Crystal & Space group & Theory & Density of states N(E) averaged over approximately E$_{F}$ ± 0.4 eV [states/eV per atom] \\
\hline
NbW$_{3}$ intermetallic & #71 & r2SCAN+rVV10+SOC & 0.383 \\